- tetragonal Ta4OsFe3 (P4/mmm, #123): PET-OMat-S (machine-learned potential) shear modulus (Hill average) 71.78 GPa, Young's modulus (Hill average) 194.6 GPa, elastic constant C11 326.2 GPa, elastic constant C12 159.6 GPa, elastic constant C13 186.8 GPa, elastic constant C33 304.8 GPa
- monoclinic Ga2Al2N3Sb (Cm, #8): PET-OMAD-S (machine-learned potential) shear modulus (Hill average) 41.06 GPa, Young's modulus (Hill average) 106.1 GPa, Poisson's ratio (Hill average) 0.292, longitudinal speed of sound in a polycrystal 5.531 km/s, transverse speed of sound in a polycrystal 2.998 km/s, elastic Debye temperature 393.4 K
- HfTiAl (P63/mmc): MACE-MPA-0 (machine-learned potential) shear modulus (Hill average) 64.18 GPa, Young's modulus (Hill average) 165.9 GPa, elastic constant C11 214.5 GPa, elastic constant C12 120.2 GPa, elastic constant C13 58.41 GPa, elastic constant C33 297.8 GPa
- trigonal Ni2CoCuSn4 (P-3m1, #164): MACE-MPA-0 (machine-learned potential) shear modulus (Hill average) 39.44 GPa, Young's modulus (Hill average) 104.7 GPa, elastic constant C11 142.1 GPa, elastic constant C12 90.41 GPa, elastic constant C13 72.68 GPa, elastic constant C33 153.4 GPa
- cubic TiB12 (Fm-3m, #225): PET-OMat-S (machine-learned potential) shear modulus (Hill average) 185.5 GPa, Young's modulus (Hill average) 431.2 GPa, elastic constant C11 367.6 GPa, elastic constant C12 135.5 GPa, elastic constant C44 254.0 GPa, Poisson's ratio (Hill average) 0.162
- monoclinic BaHfBi2O8 (C2/m, #12): MACE-MPA-0 (machine-learned potential) shear modulus (Hill average) 27.76 GPa, Young's modulus (Hill average) 70.29 GPa, Poisson's ratio (Hill average) 0.266, longitudinal speed of sound in a polycrystal 3.481 km/s, transverse speed of sound in a polycrystal 1.966 km/s, elastic Debye temperature 255.2 K
- orthorhombic GaBiO4 (Cmmm, #65): MACE-MPA-0 (machine-learned potential) shear modulus (Hill average) 66.39 GPa, Young's modulus (Hill average) 173.6 GPa, Poisson's ratio (Hill average) 0.307, longitudinal speed of sound in a polycrystal 5.594 km/s, transverse speed of sound in a polycrystal 2.950 km/s, elastic Debye temperature 423.9 K
- tetragonal FePt6Ag (P4/mmm, #123): SevenNet-l3i5 (machine-learned potential) shear modulus (Hill average) 62.21 GPa, Young's modulus (Hill average) 170.2 GPa, elastic constant C11 266.0 GPa, elastic constant C12 207.8 GPa, elastic constant C13 180.0 GPa, elastic constant C33 264.6 GPa
- Pb3MgS4 (Pmn21): PET-MAD-S 1.6 (machine-learned potential) shear modulus (Hill average) 21.36 GPa, Young's modulus (Hill average) 55.84 GPa, Poisson's ratio (Hill average) 0.307, longitudinal speed of sound in a polycrystal 3.470 km/s, transverse speed of sound in a polycrystal 1.830 km/s, elastic Debye temperature 207.8 K
- Sr2NiAu (P63/mmc): MACE-MPA-0 (machine-learned potential) shear modulus (Hill average) 11.46 GPa, Young's modulus (Hill average) 29.92 GPa, elastic constant C11 56.50 GPa, elastic constant C12 28.04 GPa, elastic constant C13 9.42 GPa, elastic constant C33 36.26 GPa
- hexagonal KNbSe2 (P63/mmc, #194): DFT-LDA shear modulus (Hill average) 44.53 GPa, Young's modulus (Hill average) 110.2 GPa, elastic constant C11 126.5 GPa, elastic constant C12 43.49 GPa, elastic constant C13 36.74 GPa
- L12 AgCu3 (Pm-3m), on the lattice of PdCu3: DFT (PBEsol) shear modulus (Hill average) 60.13 GPa, Young's modulus (Hill average) 163.0 GPa, elastic constant C11 229.0 GPa, elastic constant C12 166.5 GPa, elastic constant C44 93.01 GPa, Poisson's ratio (Hill average) 0.355
- tetragonal Mn3Fe7Pt2Pd2 (P4mm, #99): SevenNet-l3i5 (machine-learned potential) (remark: not the ground state) shear modulus (Hill average) 63.89 GPa, Young's modulus (Hill average) 175.0 GPa, elastic constant C11 289.4 GPa, elastic constant C12 162.6 GPa, elastic constant C13 197.3 GPa, elastic constant C33 333.4 GPa
- rock-salt CaO: rigid-ion Morse (force field) shear modulus (Hill average) 65.91 GPa, Young's modulus (Hill average) 167.2 GPa, elastic constant C11 269.2 GPa, elastic constant C12 45.60 GPa, elastic constant C44 45.59 GPa, Poisson's ratio (Hill average) 0.268; vs expt.: shear modulus 81 GPa (rock salt, 298 K, Hill average of single-crystal constants, ultrasonic pulse), Young's modulus 181 GPa (polycrystal, 273 K), C11 223 GPa (NaCl type, single crystal, 298 K), C12 62.4 GPa (B1, single crystal, 295 K), C44 81 GPa (NaCl type, single crystal, 298 K), Poisson's ratio 0.223 (rock salt, 273 K, Hill average of single-crystal constants, ultrasonic pulse)
- tetragonal YCo2P2 (I4/mmm, #139): PET-OMat-S (machine-learned potential) shear modulus (Hill average) 96.16 GPa, Young's modulus (Hill average) 238.1 GPa, elastic constant C11 279.8 GPa, elastic constant C12 77.62 GPa, elastic constant C13 102.0 GPa, elastic constant C33 239.9 GPa
- trigonal Zr3TiAs4 (P3m1, #156): PET-OMAD-S (machine-learned potential) shear modulus (Hill average) 64.03 GPa, Young's modulus (Hill average) 163.4 GPa, elastic constant C11 168.9 GPa, elastic constant C12 82.09 GPa, elastic constant C13 101.2 GPa, elastic constant C33 194.3 GPa